formula & space group & theory & remark & net moment [μB per atom] \\
\hline
ScGaO$_3$ & P6$_3$cm, #185 & PBE0 & - & 0.00 \\
SmNi4As2 & #136 & DFT (r2SCAN) & 4f moments left out & 0.00 \\
CoN & F-43m & DFT-PBEsol & - & 0.00 \\
Y$_2$ZnS & Cmcm, #63 & DFT (r2SCAN) & - & 0.00 \\